Simulation summary

crystal & space group & functional & remark & relative energy E_rel (reference: Pmmm structure) [meV atom⁻¹] \\
\hline
Cu3Al & Pmmn & WC & doubtful: it includes the strain energy of another functional's geometry & -52.40 \\